* amorphous InGaZnO4 of low density (4.75 g/cm³), O atom (bonded to 3 In; 3.42 Å from the defect) at an O vacancy holding two H (charge +2; as one H on metal and a hydroxyl; the missing O was bonded to 2 In and 1 Zn; nearest metals In at 2.0 Å, Zn at 2.5 Å, Zn at 2.8 Å, Zn at 3.7 Å and Ga at 4.0 Å): r2SCAN (remark: such values missed their lab check; a learned potential made the glass; includes a lasting rearrangement of the glass) oxygen-17 quadrupolar coupling C_Q 5.51 MHz, asymmetry η_Q of the quadrupole coupling tensor 0.29